Compound  Space group  Theory  Average nearest-neighbor distance at the 10-coordinate Rb site [Å]
RbHSe  P2_1/m, #11  hybrid DFT (HSE06)  3.500